IrPtGe2 (Pmn2_1, No. 31), (1 0 0)-oriented surface, 7.3 Å film
functional: DFT-PBE
WF: 4.72 eV

ordered Hf0.5Ti0.5C (R-3m, No. 166), (11-20)-oriented surface, 6.4 Å film
functional: MACE-MPA-0 (machine-learned potential)
γ_surf: 3.15 J m⁻²